Computed values

Calculations on Sn₃S₅Se (P31m) with HSEsol yield a calculated band-gap energy of 2.04 eV.
With DD-r2SCANH+SOC, we obtain for Li₃H₃I₂ClBr₃ (Cm) (biaxial ε∥ = +0.5%, (001) plane) a calculated band-gap energy of 6.61 eV.